Calculated properties

According to PBEsol, Ga2Al2N3P (P3m1) has an elastic Debye temperature of 597.1 K. At the PBEsol level, O2 Pb1 V1 (R-3m, no. 166) (under uniaxial strain of +2% in the [1-100] direction) shows a lowest optical phonon at the zone centre (negative if imaginary) of 31.51 cm⁻¹. According to r2SCAN, Br3 Cl1 N4 Th4 (I4mm, no. 107) has a formation energy of -2.3 eV/atom. According to LDA, γ′-gallium selenide has a formation energy of -0.5 eV/atom. In the lab, GaSe (phase not stated) shows a formation enthalpy of -145 kJ/mol (single crystal, 298.15 K, combustion and synthesis calorimetry). According to PBEsol+U, SrGeF<sub>6</sub> (strontium hexafluorogermanate) (R-3m, no. 166) has a volume of 12 Å³/atom. At the PBEsol level, CaMgSi (P63mc) shows an elastic constant C33 of 62.27 GPa, an elastic constant C44 of 47.73 GPa, a Drude plasma energy (mean over directions) of 1.514 eV, a Drude plasma energy (in the basal plane) of 1.597 eV, a Drude plasma energy (along c) of 1.332 eV and a resistivity times mean free path, ρλ (mean over directions) of 100.7 10⁻¹⁶ Ω m². According to r2SCAN, Nb2 Pt1 Ta2 (Cm, no. 8) (under uniaxial strain of +2.4% in the [010] direction) has a longest distance from Pt to its first shell of neighbours of 3.482 Å and a mean transverse strain of -0.849 %. According to r2SCAN, Al2 Ba2 Cd3 Si2 Zn1 (C2, no. 5) has a mean distance from Ba to its 16 nearest neighbours of 3.566 Å.